First-principles data

r²SCAN+rVV10 run on orthorhombic La2AgScTe5 (Cmc21, orthorhombic) finished: distance between the nearest silver and tellurium atoms = 2.69 Å, distance between the nearest scandium and tellurium atoms = 2.84 Å, distance between the nearest lanthanum and tellurium atoms = 3.22 Å
r²SCAN+U run on monoclinic KPuGeO5 (C2/c, monoclinic) finished: distance between the nearest germanium and oxygen atoms = 1.76 Å, distance between the nearest plutonium and oxygen atoms = 2.07 Å, distance between the nearest potassium and oxygen atoms = 2.58 Å